Simulation summary

We ran r²SCAN+rVV10 on the reaction Cl* + H* → HCl(g) (recombinative desorption) at two bonded surface atoms (Al-Cl and As-H) on otherwise clean AlAs(110) (1.36 nm² cell) and found that its TS bond length of the new Cl-H bond is 1.54 Å, its saddle-point distance R(As···H) of the bond broken in the reaction is 1.85 Å, its saddle-point distance R(Al···Cl) of the bond broken in the reaction is 2.34 Å and its lower bound on the magnitude of the TS imaginary frequency is 487 cm^-1.